bare (111)-oriented iridium surface, ordered monolayer of the phosphonic acid C11H25O3P (R-PO(OH)2 → RPO3H* + ½ H2, R = undecyl)
functional: rev-vdW-DF2
remark: not checked against measurements; a thicker slab probably binds a little more strongly; a small difference, which magnifies errors
energy change per molecule added on taking the packing density from 3.93 to 4.49 per nm² (negative if energy is released): -2.1 eV
energy change per molecule added on taking the packing density from 4.49 to 5.24 per nm² (negative if energy is released): -1.4 eV

uncoated AlN(10$\bar{1}$0) substrate, ordered monolayer of the thiol C12H23F3S (R-SH → RS* + H*, R = 12,12,12-trifluorododecyl, H* on a surface anion)
functional: BEEF-vdW on rev-vdW-DF2 geometries
remark: not checked against measurements; a small difference, which magnifies errors
energy change per molecule added on taking the packing density from 2.59 to 3.24 per nm² (negative if energy is released): -3.9 eV
energy change per molecule added on taking the packing density from 3.24 to 4.32 per nm² (negative if energy is released): -2.9 eV

bare (111)-oriented nickel surface, ordered monolayer of the thiol C6HF5S (R-SH → RS* + ½ H2, R = pentafluorophenyl)
functional: r2SCAN+rVV10 on rev-vdW-DF2 geometries
remark: not checked against measurements; a small difference, which magnifies errors
energy change per molecule added on taking the packing density from 3.21 to 3.85 per nm² (negative if energy is released): -1.9 eV